- C at the Σ7 (0001) twist grain boundary in hcp Ru, area per solute atom of 1.33 nm²: r2SCAN meta-GGA (remark: not checked against measurements) free surface segregation energy E_seg (bulk Ru interstitial reference, most stable site on either fracture surface, exothermic negative) -1.71 eV
- oxygen at the coincidence-lattice interface between Ru(0001) and the Ta-terminated (0001) face of WC-type TaN, area per solute 1.01 nm², supercell with 16:13 surface cells, rotation angle 13.9°, in-plane strains in TaN of 2.2% and 2.2%: r2SCAN meta-GGA (remark: not checked against measurements; an idealized interface, with no sites tried inside the TaN; the host has moments that may be an artifact; the conductor would break within itself first) free-surface segregation energy from an interstitial site in bulk Ru (negative if bound), solute on the Ru fracture surface -4.34 eV
- Ru(0001)/bcc Ta(110) CSL heterointerface containing O, areal solute density 1/0.76 nm⁻², commensurate 6:5 surface cells, θ = 19.5°, ε(Ta) = 0.2%, -1.8%: r2SCAN meta-GGA (remark: not checked against measurements; an idealized interface, with no sites tried inside the Ta; the conductor would break within itself first) free-surface segregation energy from an interstitial site in bulk Ru (negative if bound) (solute on the Ta fracture surface) -6.41 eV
- B segregant at the Ti-terminated Ru(0001)/TiN(111) coincidence interface, area per solute 1.01 nm², supercell with 16:13 surface cells, rotation angle 13.9°, in-plane strains in TiN of 0.3% and 0.3%: r2SCAN meta-GGA (remark: not checked against measurements; an idealized interface, with no sites tried inside the TiN; the conductor would break within itself first) free-surface segregation energy from an interstitial site in bulk Ru (negative if bound), solute on the Ru fracture surface -1.23 eV